Computed values

r2SCAN+rVV10 predicts that a surface O atom (bonded to 5 Mg, and to Ga of the adsorbate; 0.2 Å above the adsorbate-free surface's top heavy atom) beside intact adsorbed GaMe3 on clean MgO(100) (adsorption density 0.71 nm⁻²) has a smallest bond length d(O–Mg) of 2.16 Å, a longest O-Mg bond distance of 2.30 Å and an O–Ga bond length to the adsorbate of 2.04 Å.
r2SCAN+rVV10 gives HfCl4 adsorbed on a full inhibitor layer of hexafluoroacetylacetone (enol) (bound by Hhfac → C5HO2F6* + ½ H2; 2.0 per nm²) on clean (110) facet of W (1.48 nm² surface unit cell) a nearest-neighbour distance from the molecule's Cl to surface W of 2.66 Å, a d(Hf_mol···F_inh), shortest of 2.44 Å, a vertical position of the precursor's Hf atom relative to the topmost non-hydrogen atom of the unperturbed layer, positive above of 0.3 Å and a net molecular charge in the adsorbed state (Bader partitioning) of 0.06 e.
harmonic transition-state theory on RPBE//rev-vdW-DF2 gives the reaction Mo(N(CH3)2)4* → Mo(N(CH3)2)3* + N(CH3)2* on Mo(110) precovered with 3.4 N(CH3)2 per nm² (1.75 nm² cell) (remark: may be too fast, as any rise to the separated fragments isn't counted) a log10(reaction probability per collision from the gas) at 300 °C, site blocking by the layer ignored of -49.8.
r2SCAN+rVV10 gives a surface Ru atom (bonded to 9 Ru, and to O and Ru of the adsorbate; 0.1 Å above the adsorbate-free surface's top heavy atom) beside the adsorbed product of the step RuO4 → RuO3* + O* on uncovered (0001) face of ruthenium (adsorption density 0.99 nm⁻²) (remark: the product may have lower forms) a minimum Ru–Ru bond length of 2.61 Å, a length of the longest ruthenium–ruthenium bond of 2.84 Å, a Ru–O bond length to the adsorbate of 1.98 Å and a Ru–Ru(adsorbate) bond length of 2.54 Å.
LAK on r2SCAN geometries gives an In atom (bonded to 5 O; to 6 O without the defect; 2.87 Å from the defect) at interstitial H (charge -1; as H on metal; nearest metals Zn at 1.7 Å, In at 1.9 Å, Zn at 2.7 Å, In at 2.9 Å and Ga at 3.3 Å) in amorphous InGaZnO4 (remark: such values missed their lab check, which had only other elements; a learned potential made the glass; usually not the lowest form at this charge; includes a lasting rearrangement of the glass) a nuclear quadrupole interaction constant C_Q(¹¹⁵In) of 123 MHz.
scalar-relativistic PBE0 gives an isolated system of one neutral hydrogen atom and one neutral gold atom (lowest state found, E(AB) − E(A) − E(B)) (remark: not checked against measurements) an interaction potential at an internuclear distance of 0.07 Å of 8519.5 eV, an interaction potential at an internuclear distance of 0.1 Å of 4844.8 eV, an interaction potential at an internuclear distance of 0.125 Å of 3307.0 eV, an interaction potential at an internuclear distance of 0.15 Å of 2357.8 eV, an interaction potential at an internuclear distance of 0.2 Å of 1306.7 eV and an interaction potential at an internuclear distance of 0.25 Å of 798.2 eV.
ωB97M-V/SMD//B3LYP-D4 predicts that hydrolysis of SiH2(GeH3)–GeH3 (a cluster mimicking SiGe) at the Si–Ge bond promoted by H3PO4(aq) (direct mechanism with no adduct intermediate, 3 additional explicit waters, etchant concentration 1 mol/L) (remark: this method missed its lab check; a structure keeps a stray imaginary mode) has an electronic energy of intermediate IM (target bond cleaved, entering group bonded to the central atom) measured from the separated-reactant limit of 85.6 kJ mol⁻¹.
r²SCAN gives shear displacement of 1/2[1-10] across the (111) slip plane in cubic GaAs (space group F-43m) (shuffle set, free-hole concentration of 2×10²⁰ cm⁻³) a magnitude of the slip vector of 4.008 Å.